We ran rev-vdW-DF2 on CH3CCHC on Al-terminated θ-CuAl2(001) (remark: this method missed its lab check; the surface itself rearranges) and found that its reaction energy of formation from gaseous CH4 and gaseous H2 is 4.21 eV.

When c-CCCHCHCH/Mo(110) is calculated with rev-vdW-DF2 (remark: this method missed its lab check), the reaction energy of formation from gaseous CH4 and gaseous H2 is 4.07 eV.

When Rh(CF3C(O)CC(CF3)O)(CO)2 adsorbed on a (111)-oriented rhodium substrate is calculated with RPBE//rev-vdW-DF2 (remark: the same calculation in rev-vdW-DF2 missed its lab check), the formation energy (reference states: Rh(s), CH4(g), H2O(g), HF(g), H2(g)) is 15.76 eV.

When CCHCHCH(C)O_ads on ruthenium (10-11) is calculated with optB88-vdW//rev-vdW-DF2 (remark: the same calculation in rev-vdW-DF2 missed its lab check), the formation energy relative to CH4(g), H2O(g) and H2(g) is 4.71 eV.

We ran r2SCAN on substitutional N at the O site in amorphous InGaZnO4 (O site with d(O–Ga) = 1.82 Å and d(O–In) = 2.10, 2.11 Å in the defect-free cell, εF at CBM, μ = ½E(N2) and ½E(O2)) (remark: a learned potential made the glass; not checked against measurements, and a related check on crystals missed; one site in one model) and found that its defect formation energy E^f[X^q] for q = +1 is 5.67 eV.

We ran r2SCAN+rVV10//rev-vdW-DF2 on SiCl adsorbed on Ni/Si-terminated NiSi(111) (remark: the same calculation in rev-vdW-DF2 missed its lab check) and found that its formation energy relative to SiH4(g), HCl(g) and H2(g) is -2.06 eV.

We ran optB88-vdW//rev-vdW-DF2 on CHCN adsorbate on RuAl(100), Al-terminated (remark: the same calculation in rev-vdW-DF2 missed its lab check) and found that its formation energy relative to CH4(g), NH3(g) and H2(g) is 2.57 eV.

When a-In-Ga-Zn-O (In:Ga:Zn = 1:2:1) containing an O_i defect (at a site where it rests at charge 0 as a peroxide ion, with O bonded to In at 2.11 Å, Zn at 2.11 Å, and O bonded to Ga at 1.85 Å, In at 2.32 Å, Fermi level at the conduction band minimum, against ½O2) is calculated with HSE06 (remark: a learned potential made the glass; not checked against measurements, and a related check on crystals missed; one site in one model), the defect formation energy E^f[X^q] for q = 0 is 1.23 eV and the defect formation energy E^f[X^q] for q = -2 is -1.46 eV.

When C2 adsorbed on the Al/Sc-terminated (111) surface of Al3Sc precovered with Al at 13.8 nm⁻² (surface cell area 1.16 nm²) is calculated with rev-vdW-DF2 (remark: this method missed its lab check on clean surfaces), the reaction energy of formation from gaseous CH4 and gaseous H2 is 3.61 eV.

We ran HSE06 (relaxed in HSE06) on one added water molecule (whole or as two hydroxyls) in amorphous In-Ga oxide (In:Ga = 1:2) (at a site beside a void where it rests at charge 0 as two hydroxyls, with O bonded to Ga at 1.86 Å, Ga at 2.09 Å, and O bonded to Ga at 1.89 Å, Ga at 2.07 Å, Fermi level at the conduction band minimum, against water vapour) (remark: a learned potential made the glass; not checked against measurements, and a related check on crystals missed; without dispersion; one site in one model) and found that its defect formation energy E^f[X^q] for q = 0 is -0.91 eV.

We ran RPBE//rev-vdW-DF2 on atomic C adsorbed on Al/Ni-terminated NiAl(110) precovered with 8.5 CO per nm² (surface cell area 0.94 nm²) (remark: the same calculation in rev-vdW-DF2 missed its lab check on clean surfaces; the surface itself rearranges) and found that its reaction energy of formation from gaseous CH4 and gaseous H2 is 3.52 eV and its change in adsorbate binding energy from the clean surface (positive = weakened, negative = strengthened) is 1.12 eV.

We ran HISS on a substitutional nitrogen impurity (N_O) in amorphous In-Ga-Zn-O of composition In:Ga:Zn = 4:1:1 (on O site, pre-defect bond distances 2.02 Å to Zn and 2.16/2.16/2.39 Å to In, EC − EF = 0, w.r.t. ½N2 and ½O2) (remark: a learned potential made the glass; not checked against measurements, and a related check on crystals missed; a single hole may be bound too weakly; one site in one model) and found that its defect formation energy E^f[X^q] for q = 0 is 4.82 eV.